the barium strontium rhodium hydride BaSrRhH₅ (Imm2) was studied in PET-OMat-S (machine-learned potential), where its ΔE_mix vs. I4mm Sr₂RhH₅ and I4mm Ba₂RhH₅ equals 12.39 meV per atom.
the barium strontium rhodium hydride BaSr₃Rh₂H₁₀ (Pmm2) was studied in hybrid DFT (HSE06), where its ΔE_mix vs. I4mm Sr₂RhH₅ and I4mm Ba₂RhH₅ equals 7.531 meV per atom.